Calculated properties

am-InGaZnO<sub>4</sub>, In atom (bonded to 5 O; to 6 O without the defect; 2.51 Å from the defect) at an O vacancy holding two H (charge 0; as two H on metals; the missing O was bonded to 2 In, 1 Ga and 1 Zn; nearest metals Ga at 2.1 Å, In at 2.2 Å, Zn at 2.3 Å, In at 2.5 Å and Zn at 3.2 Å)
functional: HSE06 on r2SCAN geometries
remark: such values missed their lab check, which had only other elements; a learned potential made the glass; the sign means little, as η is near 1
indium-115 quadrupolar coupling C_Q: -309 MHz